Task: estimate the r²SCAN result for a neutral palladium antisite on the silver site (6-fold site) in Ba₃Pd₂Ag₇ (No. 12) (36 atoms per supercell).
Answer: electronic density of states near the Fermi level (within about 0.4 eV) 0.444 states/eV per atom

Q: What does r²SCAN give for a neutral Ni vacancy in Rh2NiGa3 (P4/mmm) (24-atom cell)?
A: The electronic density of states near the Fermi level (within about 0.4 eV) is 0.395 states/eV per atom.

Task: estimate the PBEsol result for the WCr₃(110) surface (No. 225) (slab thickness = 4.1 Å).
Answer: nearest-neighbor distance averaged over all atoms 2.303 Å, film thickness t from the outermost nuclear positions 2.126 Å and smallest interatomic separation 2.265 Å

Q: What does HSE06 give for the V₃Cr₄(112̄0) surface (No. 160) (slab thickness = 8.1 Å) (remark: doubtful: it includes the strain energy of another functional's geometry)?
A: The specific surface energy is 3.35 J/m^2.

Task: estimate the PBEsol+D3(BJ) result for the AlP(001) surface (No. 136) (slab thickness = 3.9 Å).
Answer: CBM depth below vacuum 3.86 eV

Q: What does r²SCAN give for the Ga₂AlBAs₄(010) surface (No. 8) (slab thickness = 7.7 Å)?
A: The specific surface energy is 0.67 J/m^2.

Q: What does PBEsol give for HfZr₂Ir₂Cu (No. 12) (remark: doubtful: it relaxed to a cell whose proportions differ from the given one's by over 8%)?
A: The computed band-gap energy is 0.00 eV.

Task: estimate the PET-OMat-S (machine-learned potential) result for substitutional chlorine on the sulfur site in Cu₂ZnAsS₄ (No. 121) (on 1 of 16 sublattice sites).
Answer: substitution energy -1.10 eV

Task: estimate the WC result for Ag₄Al₇ (No. 1).
Answer: electronic density of states near the Fermi level (within about 0.4 eV) 0.312 states/eV per atom

Q: What does HSE06 give for CsRbCd2SbAs (Imm2)?
A: The computed band-gap energy is 0.48 eV.

In experiments on ZrPd2In (Heusler, Fm-3m), the band gap is 0 eV (a metal, no gap).
Task: estimate the HSE06 result for ZrPd₂In (No. 123).
Answer: computed band-gap energy 0.00 eV

Task: estimate the SOGGA result for the La₂Ta₂O₅Se₂(101) surface (No. 139) (slab thickness = 12.0 Å) (remark: doubtful: it includes the strain energy of another functional's geometry).
Answer: specific surface energy 0.95 J/m^2